Relaxed structures from a DFT study of the gas-phase protolysis Pt(CH3)(NH2)(CO)2 + NH3 → Pt(NH2)2(CO)2 + CH4

They can include metastable forms and fragments. Learned potentials proposed many of the starting structures.

A free molecule (3 C, 5 H, 1 N, 2 O and 1 Pt atoms, singlet), relaxed in ωB97X-D3(BJ):
12
pbc="F F F"
Pt -0.468 -0.001 0.164
C 1.24 0.91 -0.591
H 2.068 0.736 0.116
H 1.163 1.993 -0.765
H 1.481 0.424 -1.548
C -1.995 -1.032 0.863
O -2.858 -1.654 1.251
C -1.125 1.731 0.544
O -1.465 2.791 0.779
N 0.387 -1.704 -0.391
H 1.381 -1.654 -0.564
H 0.192 -2.54 0.142

A free molecule (2 C, 4 H, 2 N, 2 O and 1 Pt atoms, singlet), relaxed in ωB97X-D3(BJ):
11
pbc="F F F"
Pt -0.236 0.14 -0.158
C -1.818 -0.571 -0.963
O -2.76 -1.025 -1.405
C -0.551 1.968 -0.62
O -0.69 3.059 -0.899
N 0.231 -1.687 0.496
H 1.238 -1.805 0.452
H -0.178 -2.464 -0.008
N 1.505 0.664 0.664
H 1.593 1.629 0.955
H 1.665 0.093 1.487
